According to r2SCAN molecular dynamics, the recoil ejection of SiCl from the surface of Si(111):Cl (1 Cl on each outermost Si) (kick 25° from the outward normal at a random open azimuth to the group SiCl as a whole, which has 3 Si-Si bonds to the surface and whose Si lies 2.06 Å below the highest atom, 1.15 nm² cell at 0 K, one trajectory after a recoil of 9.819 eV) has a largest substrate-atom displacement u_max at the instant the emitted SiCl gets clear of 0.29 angstrom.
At the r2SCAN molecular dynamics level, the recoil ejection of SiH from the surface of H-terminated Si0.5Ge0.5(100)-(2×1) (one H per dimer atom) (one run with SiH recoiling as a unit at an initial 8.318 eV along the outward normal, bound to the surface by 3 Si–Ge bonds, its Si starting 1.47 Å below the uppermost atom, 1.22 nm² supercell at 0 K) shows a largest substrate-atom displacement u_max at the instant the emitted SiH gets clear of 0.96 angstrom.
At the r2SCAN molecular dynamics level, the recoil ejection of SiH from the surface of α-cristobalite SiO2(101) with 4.9 Si-H per nm² (one run with SiH recoiling as a unit at an initial 23.13 eV along the outward normal, bound to the surface by 3 Si–O bonds, its Si starting 1.35 Å below the uppermost atom, 1.63 nm² supercell at 0 K) shows a largest substrate-atom displacement u_max at the instant the emitted SiH gets clear of 0.78 angstrom.